Calculated properties

Compound	Case	Functional	Remark	E(+4/+2) − EV, with EV of amorphous In2O3 [eV]
Ti on In's site with added H near the interface of amorphous HfO2 on amorphous In2O3	3.0 Å into the amorphous In2O3 from interface 1	r²SCAN	one site in one model; the glass itself may hold the carrier; the same calculation in HSE06 missed its lab check	0.45